Computed values

compound  space group  case  method  remark  m_e* [m_0]
Mg2MnI3Br3  P1  -  rVV10  doubtful  2.07
MgCuP  F-43m  -  r²SCAN+D4  doubtful  0.44
LiAl4InS4Se4  P-42m, No. 111  -  r²SCAN  -  0.33
BeGeN2  I-42d, No. 122  -  GGA-PBEsol  doubtful  0.37
In2Sb4Te9  Cm, No. 8  two-dimensional crystal, 2 layers  r²SCAN+D3(BJ)  doubtful  0.37
K2TeBr4I2  C2/m  -  vdW-DF-cx  -  0.71
Al3GaS2Se4  P1  -  r²SCAN  -  0.28
Be2HgZnTe4  P3m1, No. 156  -  r²SCAN  -  0.15
WMoS3Se  P2/m  sheet, 2 layers  TM  doubtful  0.62
YBiO4  I41/amd, No. 141  -  r²SCAN  -  0.29
In5AlAsP5  R3, No. 146  -  GGA-PBEsol  -  0.07
PbMn2Br6  C2/m  -  rVV10  -  1.97